DFT results

At the DFT-HSE06 level, Ca on Al's site next to Y on Al's site in α-Al2O3 [R-3c] (charge 0, spin 1/2, about C1 symmetry, nucleus: O with 3 Al at 1.87 to 1.98 Å and 1 Ca at 2.47 Å, with the most spin) shows a p-projected spin magnetization within the atom's PAW sphere of 0.524 electrons.
According to DFT-HSE06, a sulfur-on-nitrogen substitution complexed with an oxygen-on-nitrogen substitution (SN–ON) in aluminum nitride (charge +1, spin 1/2, about C1 symmetry, nucleus: N with 4 Al at 1.86 to 1.89 Å, 3.29 Å from the atom with the most spin) (remark: this charge is never the stable one) has a p-projected spin magnetization within the atom's PAW sphere of 0.033 electrons.
At the DFT-HSE06 level, a silicon-on-hafnium substitution complexed with a fluorine-on-oxygen substitution (SiHf–FO) in HZO [Pc, monoclinic] (polar orthorhombic phase, Hf and Zr in alternate (001) planes, charge 0, spin 1/2, on the O site with 2 Hf and 1 Zr at a mean 2.11 Å, about C1 symmetry, nucleus: O with 1 Si at 1.68 Å, 1 Hf at 2.17 Å and 1 Zr at 2.37 Å, 1.68 Å from the atom with the most spin) (remark: this charge is never the stable one) shows a p-projected spin magnetization within the atom's PAW sphere of 0.049 electrons.
According to DFT-HSE06, lithium at an interstitial site complexed with a magnesium-on-hafnium substitution (Liᵢ–Mg(Hf)) in monoclinic hafnia [P2₁/c, monoclinic] (charge 0, spin 1/2, about C1 symmetry, nucleus: O with 3 Hf at 2.03 to 2.15 Å, 2.83 Å from the atom with the most spin) (remark: this charge is never the stable one) has a p-projected spin magnetization within the atom's PAW sphere of 0.032 electrons.